When an O_i-S_O pair in α-quartz silica (ground-state configuration in each charge state) is calculated with r2SCAN (remark: not checked against measurements), the lowest principal value of the elastic dipole (positive if it expands the crystal) (charge -2, Fermi level at the valence band top) is 8.6 eV, the middle principal value of the elastic dipole (positive if it expands the crystal) (charge -2, Fermi level at the valence band top) is 11.2 eV and the highest principal value of the elastic dipole (positive if it expands the crystal) (charge -2, Fermi level at the valence band top) is 18.1 eV.
When P on Si's site next to S on C's site in 4H-SiC (P63mc) (in its lowest form at each charge) is calculated with r2SCAN (remark: the pair may not be bound; not checked against measurements), the lowest principal value of the elastic dipole (positive if it expands the crystal) (charge +3, Fermi level at the valence band top) is 2.3 eV, the middle principal value of the elastic dipole (positive if it expands the crystal) (charge +3, Fermi level at the valence band top) is 15.6 eV and the highest principal value of the elastic dipole (positive if it expands the crystal) (charge +3, Fermi level at the valence band top) is 17.2 eV.
When a V_Ga-N_P pair in gallium phosphide (ground-state configuration in each charge state) is calculated with DD-r2SCAN (remark: not checked against measurements), the lowest principal value of the elastic dipole (positive if it expands the crystal) (charge -3, Fermi level at the valence band top) is -15.9 eV, the middle principal value of the elastic dipole (positive if it expands the crystal) (charge -3, Fermi level at the valence band top) is -15.9 eV and the highest principal value of the elastic dipole (positive if it expands the crystal) (charge -3, Fermi level at the valence band top) is -9.0 eV.
When a Zn_Ga-O_As pair in gallium arsenide (ground-state configuration in each charge state) is calculated with r2SCAN, the lowest principal value of the elastic dipole (positive if it expands the crystal) (charge 0) is -10.5 eV, the middle principal value of the elastic dipole (positive if it expands the crystal) (charge 0) is -10.5 eV and the highest principal value of the elastic dipole (positive if it expands the crystal) (charge 0) is -2.1 eV.